Computed values

HSE06+D3 gives a 2D form of monoclinic RhTeBr (space group P2$_{1}$/m, monoclinic) (1-layer) a cleavage energy of 0.26 J/m². r2SCAN+rVV10 predicts that the (11$\bar{2}$0) facet of rhombohedral MgPbS$_{2}$ (space group R$\bar{3}$m, rhombohedral) (3.9 Å thin film) has an EA of 2.51 eV. GGA-PBEsol predicts that orthorhombic ScAsSe (space group Pnma, orthorhombic) has a computed band gap of 0.00 eV. r2SCAN+D3(BJ) predicts that triclinic Zr$_{3}$SnSe$_{6}$Te$_{2}$ (space group P1, triclinic) has a DOS near E$_{F}$ (about ±0.4 eV) of 0.226 states/eV per atom.